Calculations on H2O adsorbed on a full inhibitor layer of bis(dimethylamino)dimethylsilane (bound by SiMe2(NMe2)2 + H* → SiC4H12N* + C2H7N; 2.1 per nm²) on amorphous SiO2 with 4.1 OH per nm² (1.45 nm² cell) with r2SCAN+rVV10 (remark: this method missed its lab check on layers' densities and losses; one patch of a glass that a learned potential made; the slab has a lower form) yield an E_ads of the molecule (negative = bound) of -0.72 eV. Calculations on bis(tert-butylimido)bis(dimethylamido)molybdenum adsorbed on a full inhibitor layer of (dimethylamino)trimethylsilane (bound by SiMe3(NMe2) → SiC5H14N* + ½ H2; 2.0 per nm²), less one molecule per cell, on pristine W(110) (supercell area of 1.48 nm²) with r2SCAN+rVV10 (remark: not checked against measurements; the inhibitors move aside, over an unknown barrier) yield an E_ads of the molecule (negative = bound) of -3.34 eV.